| Formula | Case | Functional | Remark | Base-10 logarithm of the rate constant (s⁻¹) at 300 °C, with the adsorbed state as the initial state | Base-10 logarithm of the rate constant (s⁻¹) at 400 °C, with the adsorbed state as the initial state |
|---|---|---|---|---|---|
| amorphous SiO2 with a surface OH concentration of 4.1 per nm² | reaction O-H* + SiH3(NSi2H6) → O-SiH2(NSi2H6)* + H2 (first ligand exchange), 1.45 nm² supercell | transition-state theory on ωB97M-V//r2SCAN+rVV10 with a CCSD(T) cluster correction | r2SCAN+rVV10 missed its lab check on barriers; one patch of a glass that a learned potential made | -2.8 | -0.7 |